r2SCAN meta-GGA gives the (101) surface of FeNi5Ge2 (I41/amd) a surface energy per unit area of 1.7 J/m2.